Calculated properties

- TaCu3 (space group Pm-3m, No. 221): PBEsol incompressibility 180 GPa